Task: estimate the rev-vdW-DF2 result for the Mg_5 cluster on α-cristobalite SiO₂(101) (2.4 OSiMe3/nm², 2.4 OH/nm²) (lowest-energy geometry found, no chemical reaction with the support) (remark: the same calculation in r2SCAN+rVV10 missed its lab check; may include a change of the surface itself; an atom lies within the surface; rests on an intact structure that is metastable against reacting with the surface).
Answer: formation energy per atom with respect to bulk metal 1.00 eV, cluster binding energy per atom with respect to atoms in vacuum (> 0 if bound) 0.38 eV and splitting energy into 3-atom + 2-atom adsorbed clusters 0.68 eV